Computed values

Ru(0001) with adsorbed NH<sub>2</sub> and no other surface species or termination layer, 0.99 intact molecules per nm²
functional: r²SCAN+rVV10
remark: this method missed its lab check
adsorption energy (negative if bound): -3.27 eV

tricarbonyl(1,3-cyclohexadiene)ruthenium adsorbed on bare α-MoO3(010), 0.77 intact molecules per nm²
functional: r²SCAN+rVV10
remark: not checked against measurements; the gap nearly closes, so it's sensitive to the cell and method
adsorption energy (negative if bound): -0.56 eV